First-principles data

DFT (r2SCAN) run on Ti2FeRh5B2 (P4/mbm) finished: calculated energy band gap = 0.00 eV
hybrid DFT (HSE06) run on As1 Ca1 Ir1 O6 (P-31c, No. 163) finished: calculated energy band gap = 1.26 eV
hybrid DFT (HSE06) run on Ca1 Li3 N3 V1 (R-3, No. 148) finished: calculated energy band gap = 3.64 eV
hybrid DFT (HSE06) run on SrMgF4 (P21/c) finished: calculated energy band gap = 9.18 eV
hybrid DFT (HSE06) run on ordered NaBr0.5Cl0.5 (R-3m, No. 166) finished: calculated energy band gap = 5.53 eV
GW (G₀W₀@r2SCAN) run on O3 Sr1 V1 (P21/m, No. 11) finished: calculated energy band gap = 2.26 eV
hybrid DFT (HSE06) run on Cd1 Fr1 P1 (P4/nmm, No. 129) finished: calculated energy band gap = 1.01 eV
DFT (r2SCAN) run on Au1 O1 Rb5 (C2/c, No. 15) finished: calculated energy band gap = 0.00 eV
DFT (r2SCAN) run on Rh2 Sb2 Sc1 V1 (Pmn21, No. 31) finished: calculated energy band gap = 0.37 eV
DFT (r2SCAN) run on Ba5 Ga2 Sn5 (C2/m, No. 12) finished: calculated energy band gap = 0.00 eV
r2SCAN+rVV10 run on tetragonal adamantane (C10H16) finished: calculated energy band gap = 5.48 eV
hybrid DFT (HSE06) run on Rb3HoY2Te6 (C2/m) (remark: 4f levels left out) finished: calculated energy band gap = 1.99 eV
hybrid DFT (HSE06) run on Br6 H2 Ir1 (C2/c, No. 15) finished: calculated energy band gap = 0.96 eV
r2SCAN+rVV10 run on Ba2HTeF (I-4m2) finished: calculated energy band gap = 2.20 eV
DFT (r2SCAN) run on O12 Pu3 Rb2 Zn1 (R-3m, No. 166) finished: calculated energy band gap = 1.08 eV
hybrid DFT (HSE06) run on Ga1 Ir1 O5 Sr1 (C2/c, No. 15) finished: calculated energy band gap = 1.52 eV